compound, space group, case, functional, remark, result
bare Co(0001) surface, -, "reaction TiCl2* → TiCl* + Cl* (further dissociation; following TiCl4 → TiCl3* + Cl* and then TiCl3* → TiCl2* + Cl*; the grafted Ti is bonded to four Co of the surface), slab model with a 0.84 nm² lateral cell", transition-state theory on r2SCAN+rVV10, not checked against measurements, "log k (base 10, s⁻¹), 100 °C 3.7; log k (base 10, s⁻¹), 200 °C 5.6; log k (base 10, s⁻¹), 300 °C 6.9; log k (base 10, s⁻¹), 400 °C 7.7"
"Si(001)-2×1 with the top layer replaced by Ge, clean elsewhere", -, "band of the twist of SiH2 bonded to two Ge (one mode per cell) at the reacting site before the step SiH2* → SiH* + H* (bridging neighbouring atoms of two dimers in one row (Ge and Ge)), computational cell 2.4 nm² in area", rev-vdW-DF2, -, harmonic wavenumber 536 cm-1
clean β-Si3N4(0001) surface, -, "N atom (bonded to H, C and Si, and to Si of the surface; donating an H bond to N; N-C 1.51 Å, N-Si 2.17 Å, N-surface Si 1.74 Å) of intact adsorbed SiH2(NHtBu)2, θ = 0.67 nm⁻²", r2SCAN+rVV10, "the surface is metastable, as it has a lower form; partly dissociated, with a bond stretched by over 18%; at best metastable, as a reacted form is lower", "nitrogen–hydrogen bond length 1.04 Å; hydrogen-bond distance from the donated H to the N acceptor 1.82 Å; height along the surface normal, measured from the adsorbate-free slab's topmost heavy atom 1.2 Å"
gas-phase oxygen transfer IrCp + N2O → IrOCp + N2, -, -, PW6B95-D3(BJ)//ωB97X-D3(BJ), the same calculation in ωB97M-V missed its lab check on transition metals' reaction enthalpies; strong spin-orbit coupling is left out, ΔH of reaction at 298 K -466.4 kJ/mol
amorphous In-Ga-Zn oxide (In:Ga:Zn = 2:1:3), -, "12 Ga atoms, defect-free, quenched sample 4", r2SCAN meta-GGA, such values missed their lab check; a learned potential made the glass, all-site mean magnitude of C_Q (eQV_zz/h) for ⁷¹Ga 14.9 MHz; mean absolute ⁷¹Ga quadrupolar coupling constant C_Q over the 10 sites coordinated by 4 O atoms 14.6 MHz
aluminum nitride, -, "Ti-for-Al substitution, charge -1, spin 1, about C3v symmetry, nucleus: Al with 4 N at 1.85 to 1.92 Å, 2.93 Å from the atom with the most spin, mean of 3 alike", DD-PBE0 on HSE06 geometries, "the sign means little, as η is near 1", quadrupole coupling constant CQ(²⁷Al) -1.85 MHz
bare W(110), -, "band of the bend of CH bonded to two C and three W (mixed with the bend of CH bonded to two C and W; the highest in wavenumber of 3 such; one mode per cell) at the reacting site after the step RuCp2 → Ru(C5H5)* + C5H5*, 1.1 nm² cell", r2SCAN+rVV10, not checked against measurements; the product may have lower forms, "integrated IR absorption intensity per cell, polarised along the surface normal 0.0 km/mol"
OH-terminated α-cristobalite SiO2(101) with 4.9 single Si-OH groups per nm², -, "band of the Si-O stretch of O bonded to Hf and Si (mixed with the Hf-O stretch of O bonded to Hf and Si; one mode per cell) at the reacting site after the step O-Hf(C5H5)(NMe2)(OH)* + H2O → O-Hf(C5H5)(OH)2* + HNMe2 (earlier: HfCp(NMe2)3 binds at O-H and loses NMe2 as HNMe2, then H2O replaces the grafted group's NMe2 with OH, releasing HNMe2), computational cell 1.6 nm² in area", r2SCAN+rVV10, the product may have lower forms, mean internuclear distance r of the bonds taking part in the stretch 1.599 Å; bond-parallel Cartesian force constant k∥ between the two bonded atoms 28.2 eV/Å²; relative weight of the specified vibration in the band 68 %
"parallel bilayer CdCl2, AbC AbC → AbC BcA sliding", -, "atomic planes listed from the bottom, A/B/C for anions and a/b/c for cations", rev-vdW-DF2, not checked against measurements; this method probably binds layers somewhat too strongly, binding energy between the layers in AbC AbC stacking 11.84 meV Å⁻²; interlayer slip barrier from AbC AbC stacking 13.13 meV per unit cell; area-normalized sliding barrier from AbC AbC stacking 1.032 meV Å⁻²; sliding barrier out of AbC BcA stacking 12.72 meV per unit cell
"bare CoSi2(111), ending in a Si-Co-Si trilayer", -, "ordered monolayer of the thiol C18H38S (R-SH → RS* + ½ H2, R = octadecyl)", rev-vdW-DF2, "not checked against measurements; a small difference, which magnifies errors", differential reaction energy per molecule from 3.28 to 4.10 molecules/nm² (negative = favorable) -2.4 eV; differential reaction energy per molecule from 4.10 to 5.47 molecules/nm² (negative = favorable) 2.7 eV
pristine Ir(111), -, "Al atom (in C2H6Al; bonded to 2 C, and to 3 Ir of the surface) of the adsorbed product of the step AlHMe2 → AlMe2* + H*, θ = 0.98 nm⁻²", RPBE ΔSCF on r2SCAN+rVV10 geometries, not checked against measurements; the product may have lower forms, "core-level Al 2p3/2 binding-energy shift (relative to Al bonded to H and 2 C in gaseous AlHMe2, after adding the adsorbate-free surface's work function) -1.78 eV"
a-In-Zn-O (cation ratio In:Zn = 1:2), -, "Zn atom (bonded to 4 O; to 5 O without the defect; 3.75 Å from the defect) at an O vacancy holding one H (charge -1; as H on metal; the missing O was bonded to 2 In and 2 Zn; nearest metals Zn at 1.9 Å, In at 2.1 Å, In at 2.3 Å, Zn at 2.7 Å and Zn at 3.2 Å)", r2SCAN meta-GGA, "not checked against measurements; a learned potential made the glass; it may ionize in a larger cell; metals trap two of the electrons, and in HSE06 such forms are almost never as stable as charge +1; without the cell's charged background, about 0.2 eV higher per unit of positive charge; with the core hole its sign may differ", initial-state Zn 1s core-level binding energy shift relative to the Zn average in the defect-free film -0.07 eV; initial-state Zn 1s core-level shift (CLS) from the same atom's binding energy in the pristine structure 0.17 eV
"wurtzite-structure CdS (P6₃mc) with an Al concentration of 1.2×10²¹ cm⁻³, i.e. 6.25% of the Cd replaced", -, "periodically arranged neutral impurities, cell dimensions from r2SCAN+rVV10 for the undoped crystal, no spin-orbit interaction", r2SCAN meta-GGA, not checked against measurements, energy shift upon doping of the lowest component of the split valence band maximum -0.552 eV; spectral weight of the lowest sublevel of the split valence band edge 8 %; doping-induced shift of the second-lowest VBM-derived level -0.062 eV; spectral weight of the second-lowest VBM-derived level 80 %
N substituting for O in amorphous HfO2 sandwiched between Ru(0001) electrodes, -, "interface 1, a-HfO2 side, 4.9 Å from the electrode's surface plane, site bonded to 3 Hf, 10.5×10¹³ /cm²", HSE06 hybrid DFT, one site in one model; run without spin, "charge state q(EF = EF,electrode) -1 e; electrons donated by the defect to the electrode (Bader) -0.40; shortest bond distance from the N atom, to a neighboring Hf 1.990 Å; Bader charge of the N atom -1.73 e"
β-Ga2O3(-201) capped with amorphous Al2O3, -, Al atom (bonded to 4 O at 1.85 to 1.93 Å; 1.7 Å from the defect's centre; 4.1 Å into the amorphous Al2O3 from the interface) at an O vacancy (charge 0; 4.4 Å into the amorphous Al2O3 from the interface) in a stack, PBEsol ΔSCF on HSE06 geometries, atoms' shifts narrowly missed their lab check; one small model of the interface; the glass has partly ordered; the frozen core made Al's shifts 12% off in test molecules, "Al 2p chemical shift relative to the same atom in the absence of the defect -0.55 eV; initial-state part of the defect-induced Al 2p BE shift (same atom, with vs. without the defect) 0.26 eV; final-state component of the Al 2p CLS vs. the same atom in the defect-free cell -0.81 eV"
the reaction CH3CH2I* → C2H5* + I* on Ru(0001) precovered with 9.8 O per nm², -, 1.02 nm² cell, harmonic transition-state theory on RPBE//rev-vdW-DF2, a structure isn't fully relaxed, log10 of the forward rate coefficient in s⁻¹ at 200 °C 6.5; log10 of the forward rate coefficient in s⁻¹ at 300 °C 7.8; log10 of the forward rate coefficient in s⁻¹ at 400 °C 8.7
gas-phase reaction CoCp2 + Si(OCH3)(OSiH3)3 → Co(CH3O)Cp + Si(OSiH3)3(cyclo[CHCHCHCHCH]), -, second reactant: a molecular model of a methoxy group; surface modeled: silica, PBE0-D3(BJ)//ωB97X-D3(BJ), "not checked against measurements; another of the model's groups binds in the highest saddle, which may lie too low; spin-contaminated", "H(TS) − H(separated reactants) at 298 K, doublet path, step 2 of 2 188.7 kJ/mol"
"Ir_Al in γ-TiAl(110) (Al termination, depth 2.7 Å)", -, planes indexed using the cell with four atoms, rev-vdW-DF2, this method missed its lab check on pure metals, reaction energy ΔE for host + Ir(s) → Ir-substituted host + Al(s) -1.03 eV; ΔE_seg (this site minus the equivalent site at 5.5 Å depth) -0.03 eV
acid dissociation [ScF3(H2O)3] ⇌ [ScF3(OH)(H2O)2]⁻ + H⁺ in water, -, -, ωB97M-V/SMD//B3LYP-D4 with 12 explicit outer waters plus a DLPNO-CCSD(T) correction found without them, the same calculation in ωB97M-V/SMD missed its lab check; the method's mean absolute error on like measurements is 1.9 log units, acidity constant pK_a at 25 °C 7.6
bare anatase TiO2(101), -, "O atom (bonded to C, and to Ti of the surface) of intact adsorbed CF3COOH, coverage 0.86 per nm²", HSE06 ΔSCF on r2SCAN+rVV10 geometries, "its lab check passed, but had no case like this", binding energy Eb of the oxygen 1s level with respect to the vacuum level of the surface without adsorbates (calibrated to one measured line) 538.31 eV; O 1s core-level shift with respect to the substrate line 2.67 eV
aluminum, Fm-3m, "Cu_Al–Ti_Al defect pair, supercell of 108 sites, pair distance 2.91 Å, ideal sites 2.82 Å apart, 4 shared host neighbours", RPBE on rescaled r2SCAN geometries, the same calculation in r2SCAN missed its lab check on indium's pairs in Cu and Ag; may not be converged with the k-mesh, binding energy Eb (positive values indicate an attractive interaction) -0.058 eV
cubic boron nitride, -, "Ni-for-B substitution, charge -1, spin 1, about Cs symmetry, nucleus: B with 4 N at 1.49 to 1.59 Å, 2.56 Å from the atom with the most spin", HSE06 hybrid DFT, in a test radical the isotropic part was over 25% off the all-electron value, A(¹¹B) principal value (smallest in magnitude) 2.48 MHz; intermediate-magnitude principal value of the ¹¹B hyperfine tensor 2.72 MHz; principal ¹¹B hyperfine coupling constant with the largest absolute value 6.53 MHz; core-polarization contribution to the ¹¹B isotropic hyperfine coupling constant -0.14 MHz
hydroxyl-terminated bixbyite In2O3(111) with 3.4 bridging OH groups per square nanometer, -, "surface O atom (bonded to H and In, and to In of the adsorbate; accepting an H bond from O, donating an H bond to O; 0.9 Å above the adsorbate-free surface's top heavy atom) beside the adsorbed product of the step O-InMe2* + O3 → O-InMe(CH2-OOOH)* (earlier: InMe3 binds at O-H and loses Me as CH4), θ = 0.56 nm⁻²", HSE06 ΔSCF on r2SCAN+rVV10 geometries, "its lab check passed, but had no case like this; the product may have lower forms", binding energy Eb of the oxygen 1s level with respect to the vacuum level of the surface without adsorbates (calibrated to one measured line) 535.97 eV; O 1s core-level shift with respect to the substrate line 2.15 eV
BiSbTe3, P2/m, "Cr-for-Sb substitution, ordered compound, μi set to the pure elements", r2SCAN+rVV10 with HSE06 band edges, an unsure finite-size correction; not checked against measurements, defect formation enthalpy with the Fermi energy at midgap -0.40 eV; defect charge state q (EF at midgap) 0.00 e